DFT results

r2SCAN ΔSCF predicts that a Ga–Cl defect pair (Ga_Al–Cl_O) in α-Al₂O₃ (charge -1, atom: Al with 5 O at 1.80 to 2.01 Å and 1 Cl at 2.16 Å, 2.2 Å from the defect) (remark: such values missed their lab check, which had only other elements) has a ΔE_B(Al 2p) relative to the perfect crystal of -0.63 eV, an initial-state contribution to the Al 2p core-level shift relative to the perfect crystal of -0.49 eV and a final-state term of the Al 2p CLS (referenced to the defect-free bulk) of -0.14 eV.
RPBE//rev-vdW-DF2 predicts that the reaction Ir(CH2CHCHCH2)(Cp)* → Ir(Cp)* + CH2CHCHCH2* on Ir(111) precovered with 5.6 NH per nm² (A = 1.61 nm²) (remark: the layer has a lower arrangement that the search missed; counts from the reactant's rearranged layer; the top may be too high, as its layer is in a higher form than the reactant's; the search may have missed a lower arrangement of the layer; DFT didn't follow the whole path) has a saddle-point energy with respect to the gaseous reactant of 3.06 eV.
ωB97M-V//ωB97X-D3(BJ) gives the product complex of the gas-phase abstraction Pt(CH3)2(cod) + O → Pt(CH2)(CH3)(cod) + OH (triplet; cod: 1,5-cyclooctadiene) (remark: not checked against measurements) an enthalpy change from the free reactants at 298 K of -92.1 kJ mol⁻¹.
r2SCAN+rVV10 predicts that a gain peak (mostly the O-H stretch of hydrogen-bonded OH bonded to Ga and In; the lower in wavenumber of 2 such) in the infrared difference spectrum (after less before, reacting groups only, field normal to the surface, 20 cm-1 line width) of the step O-H* + O-WF5* → (O)2WF4* + HF (earlier: WF6 binds at O-H and loses F as HF) on amorphous InGaZnO₄ slab bearing 6.9 OH per square nanometer of surface (simulation cell of 1.2 nm²) (remark: not checked against measurements; one small patch, and a learned potential made the glass; the product may have lower forms) has an IR intensity gained per cell (single-line equivalent at equal height) of 18 km/mol.